| Compound | Space group | System | Functional | Remark | Result |
|---|---|---|---|---|---|
| Zr4GaSnC2 | P-6m2 | - | r2SCAN meta-GGA | - | calculated bandgap energy 0.00 eV |
| Mg$_{3}$Pt$_{7}$ | - | (100) film, about 14 Å thick ({110} on the underlying cubic axes), with Zn for the outermost Mg | DFT (PBEsol) | - | E$_{vac}$ − E$_{F}$ 5.08 eV |
| rhombohedral K$_{2}$AgNiBr$_{6}$ | No. 148 | - | r2SCAN meta-GGA | - | E$_{f}$ -1.19 eV atom⁻¹ |
| CaNbB$_{4}$ | - | (11-20) film, about 8 Å thick, with Mg for the outermost Ca | DFT (PBEsol) | - | avg. NN distance r$_{NN}$ 1.978 Å; thickness between the outermost atoms 6.704 Å; distance from a substituted site to the nearest host atom in the film 2.783 Å |
| Sc2S3 | Fddd | (010) surface, 7.7 Å film | vdW-DF3-opt1 | doubtful: it includes the strain energy of another functional's geometry | surface energy σ 0.70 J/m2 |
| tetragonal K$_{2}$LiScCl$_{6}$ | No. 87 | Ba$_{K}$, 1 in 10 | r2SCAN meta-GGA | - | net μ$_{spin}$ per cell 1 μ_B; largest local spin magnetic moment μ$_{spin}$ 0.173 μ_B |
| La3Ni4Si2 | C2/m | - | HSE06 hybrid DFT | doubtful: it includes the strain energy of another functional's geometry | E$_{f}$ -0.60 eV atom⁻¹ |
| hexagonal close-packed titanium | - | Ru$_{Ti}$, 1 in 36 | DFT (PBEsol) | - | density of electronic states g(E) within roughly 0.4 eV on either side of the Fermi level 1.335 states/eV per atom |